| formula | symmetry | system | theory | E_CBM − E_peak for the first S K-edge XANES peak (BSE) [eV] | linear dichroism at the S 1s absorption edge [Mb] |
|---|---|---|---|---|---|
| (SF₃)(BF₄) | P2₁3 | element: S | BSE on r²SCAN | 7.9 | 0.00 |